| crystal | symmetry | functional | result |
|---|---|---|---|
| CsSc₁₆Te₂₀ | No. 10 | r2SCAN+rVV10 | volumetric mass density 5.22 g cm⁻³; energy relative to competing phases 22 meV atom⁻¹; cohesive energy 4.62 eV/atom; density of states at the Fermi energy 0.40 per eV per atom |
| GaGe₃Sb₃TeTi₄ | No. 115 | DFT-r2SCAN | compression modulus 88 GPa |